Computed values

| Compound | System | Theory | Remark | Result |
|---|---|---|---|---|
| clean (100) surface of MgO | surface Mg atom (bonded to 4 O, and to F of the adsorbate; level with the adsorbate-free surface's top heavy atom; one of 3 alike) beside reacted XeF2 (split into Xe (with no bond to the surface) and 2 × F (on Mg)), adsorbed at an areal density of 0.71/nm² | HSE06 ΔSCF on r²SCAN+rVV10 geometries | its lab check passed, but had no case like this; other products may be lower | Mg 2p3/2 relative binding energy (substrate line set to zero) 1.16 eV |
| clean monoclinic HfO2(-111) surface | Mg atom (bonded to 3 C, and to 3 O of the surface) of intact adsorbed MgCp2, adsorbed at an areal density of 0.76/nm² | r²SCAN ΔSCF on r²SCAN+rVV10 geometries | not checked against measurements; partly dissociated, with a bond stretched by over 18% | core-level Mg 2p3/2 binding-energy shift relative to Mg bonded to 10 C in gaseous MgCp2 -1.23 eV; initial-state part of the Mg 2p3/2 shift (relative to Mg bonded to 10 C in gaseous MgCp2) 0.09 eV; final-state (screening) part of the Mg 2p3/2 shift (relative to Mg bonded to 10 C in gaseous MgCp2) -1.32 eV |